{"compound": "BaPd4Sn12", "space_group": "Im-3", "method": "r2SCAN", "5p-projected electron count per Sn site in the occupied bands": 2.5, "DOS-weighted average of E − EF over occupied Sn 5p states [eV]": -2.65}
{"compound": "AgAsO4Zn", "space_group": "I-4", "method": "r2SCAN", "ΔEf [eV per atom]": -1.22}
{"compound": "B2Mn5Mo2V", "space_group": "P4/mbm", "method": "r2SCAN", "cell volume per atom [Å³ per atom]": 11.3}
{"compound": "AgSSeY", "space_group": "R-3m", "method": "r²SCAN shifted to the HSE06 gap", "index of refraction at 589 nm for light polarized perpendicular to the c-axis": 2.91, "refractive index nc at 589 nm": 2.95}
{"compound": "Cu2Pt3", "space_group": "R-3m", "method": "r2SCAN", "average Bader charge of Pt [e]": -0.24, "average Bader charge of Cu [e]": 0.35}
{"compound": "Ag3HfSc4", "space_group": "P4/mmm", "method": "r2SCAN", "ε′(633 nm)": -4.3, "absorptive part ε2 of the complex permittivity for 633 nm light": 9.6}
{"compound": "Ir3NiP4Y2", "space_group": "P-4m2", "method": "r2SCAN", "absorptive part of the interband relative permittivity at 0.5 eV": 59, "absorptive part of the interband relative permittivity at 0.75 eV": 33, "absorptive part of the interband relative permittivity at 1 eV": 26, "absorptive part of the interband relative permittivity at 1.25 eV": 19, "absorptive part of the interband relative permittivity at 1.5 eV": 16, "absorptive part of the interband relative permittivity at 2 eV": 11}
{"compound": "MnRh4Ir", "space_group": "Cmmm", "method": "r2SCAN", "wavelength of the reflectance dip [nm]": 430, "reflectivity at the dip wavelength [%]": 71}
{"compound": "BiS3Sb3Te3", "space_group": "Cm", "method": "r²SCAN+rVV10", "ΔEf [eV per atom]": -0.23}
{"compound": "Ba3Ir2O9Sr", "space_group": "P-3m1", "method": "r2SCAN", "Bader volume averaged over Ba sites [Å^3]": 22.9, "Bader volume averaged over Sr sites [Å^3]": 14.4, "Bader volume averaged over Ir sites [Å^3]": 11.1, "Bader volume averaged over O sites [Å^3]": 12.8}
{"compound": "Ca2P3Pt7Y", "space_group": "I-4m2", "method": "r2SCAN", "remark": "metallic, and in good metals electrons carry most of the heat", "B/G": 2.91, "compressional wave velocity [km/s]": 4.37, "shear wave velocity [km/s]": 2.12, "average sound velocity [km/s]": 2.38, "Debye temperature (ΘD) [K]": 273, "minimum phonon thermal conductivity [W/(m K)]": 0.71}
{"compound": "Na4PuO5", "space_group": "I4/m", "method": "r2SCAN", "Pu–O nearest-neighbor distance [angstrom]": 2.00, "Na–O nearest-neighbor distance [angstrom]": 2.33}
{"compound": "Na2NiRh2S6", "space_group": "C2/m", "method": "r²SCAN shifted to the HSE06 gap", "calculated optical absorption onset relative to Eg [eV]": 0.17, "absorption threshold for vertical transitions at α = 10 μm⁻¹ [eV]": 1.63, "α at 589 nm (direct transitions only) [per μm]": 40, "ideal PCE at 0.5 μm absorber thickness (direct transitions only) [%]": 26.9}
{"compound": "Ba2Pd6SiB", "space_group": "R-3m", "method": "r2SCAN", "electric field gradient Vzz at Ba [×10²¹ V/m²]": -2.87, "EFG asymmetry parameter η at the Ba site": 0.00, "absolute value of eQV_zz/h at the barium nucleus [MHz]": 16.4, "highest nuclear quadrupole resonance frequency of barium [MHz]": 8.19, "electric field gradient Vzz at Pd [×10²¹ V/m²]": -8.51, "EFG asymmetry parameter η at the Pd site": 0.04}
{"compound": "COY2", "space_group": "R-3m", "method": "r2SCAN", "4d-projected electron count per Y site in the occupied bands": 1.7, "DOS-weighted average of E − EF over occupied Y 4d states [eV]": -2.57, "2p-projected electron count per C site in the occupied bands": 3.4, "DOS-weighted average of E − EF over occupied C 2p states [eV]": -1.05, "2p-projected electron count per O site in the occupied bands": 5.0, "DOS-weighted average of E − EF over occupied O 2p states [eV]": -4.47}
{"compound": "La10ZnSi5", "space_group": "Fmm2", "method": "r2SCAN", "ρλ figure of merit along the worst transport axis [×10⁻¹⁶ Ω m²]": 49.2, "charge-current spin polarization Pj [%]": 17}